When SnF₄ (I4/mmm) (P = 2 GPa) is calculated with PBE+D3(BJ) (remark: doubtful), the harmonic mean of the directional hole effective masses is 3.187 m₀. We ran DFT (PBEsol) on Ga₃AlAs₃Sb (Pmm2) and found that its harmonic mean of the directional hole effective masses is 0.072 m₀. When a sheet of ZrPtS2Se2 (-0.75% biaxial strain in its plane) is calculated with DFT (r2SCAN), the harmonic mean of the directional hole effective masses is 0.690 m₀, the strain-induced change in total energy is 1.270 meV per atom and the mean normal membrane stress (tension positive) is -0.683 N/m. We ran DFT (r2SCAN) on LaScO₃ (P3m1) (P = 16 GPa) (remark: doubtful) and found that its harmonic mean of the directional hole effective masses is 1.200 m₀.